{"compound": "ordered Sn0.4Si0.1Ge0.5", "space_group": "Imm2", "system": "(010) in-plane biaxial strain of -1%", "method": "r²SCAN", "average volume per atom [Å³/atom]": 26.8}
{"compound": "K2O", "space_group": "P42/mnm", "method": "PBEsol", "remark": "doubtful", "ε_∞ (isotropic average)": 3.629, "directionally averaged long-wavelength refractive index": 1.905}
{"compound": "NiAsS4", "space_group": "C2/m", "method": "rVV10", "average volume per atom [Å³/atom]": 18.8}
{"compound": "Mg2PtAg", "space_group": "Fm-3m", "method": "LDA", "average volume per atom [Å³/atom]": 15.8}
{"compound": "SnZnCdSe4", "space_group": "I-4", "system": "+2% equibiaxial strain in (001), other strain components zero", "method": "PBEsol", "remark": "without LO-TO splitting", "top zone-centre optical mode [cm-1]": 230}
{"compound": "Al6WMoTi4", "space_group": "C2/m", "system": "uniaxial [010] strain of -0.8%", "method": "EAM (force field)", "E_strained − E_unstrained [meV/atom]": 0.115, "longitudinal stress in uniaxial tension (+) or compression (−) [GPa]": -0.288}
{"compound": "AlIrS", "space_group": "Pmn2_1", "method": "SOGGA", "effective mass of electrons [m0]": 0.60}
{"compound": "AgF2H", "space_group": "P63/mmc", "system": "+4.5% shear strain between [1-100] and [0001]", "method": "r²SCAN", "lowest ω_opt(Γ) (< 0 if imaginary) [cm-1]": 17.87, "ε_∞ (isotropic average)": 2.300, "directionally averaged long-wavelength refractive index": 1.517}
{"compound": "PdHfBa2O6", "space_group": "Fm-3m", "method": "r²SCAN", "remark": "doubtful", "effective mass of electrons [m0]": 0.42}
{"compound": "AuLaO2", "space_group": "R-3m", "method": "PBEsol", "theoretical bandgap energy [eV]": 2.40}
{"compound": "In2GaNaCl6", "space_group": "R-3", "method": "PET-MAD-S 1.6 (machine-learned potential)", "average volume per atom [Å³/atom]": 26.1}
{"compound": "InAl4P3As2", "space_group": "Imm2", "method": "rMGGAC", "theoretical direct gap E_g,dir [eV]": 2.298}